{"compound": "monoclinic W-Al compound WAl4", "space_group": "Cm", "method": "rev-vdW-DF2", "enthalpy of formation [eV per atom]": -0.15}